First-principles data

At the an independent-particle absorption spectrum with spin-orbit coupling (r²SCAN, with HSE06's shift) level, CaTe2O5 (P21/c) (gap: HSE06, wavelength: 589, thickness: 500) shows a calculated height of the onset of absorption above the band gap with spin-orbit coupling of 0.18 eV, a refractive index at 589 nm with spin-orbit coupling of 1.99 and a birefringence at 589 nm with spin-orbit coupling of 0.130. At the an independent-particle absorption spectrum with spin-orbit coupling (r²SCAN, with HSE06's shift) level, Cd7Zn8SnTe12Se4 (P1) (gap: HSE06, wavelength: 589, thickness: 500) shows a calculated height of the onset of absorption above the band gap with spin-orbit coupling of 0.69 eV, a refractive index at 589 nm with spin-orbit coupling of 3.23 and a birefringence at 589 nm with spin-orbit coupling of 0.245.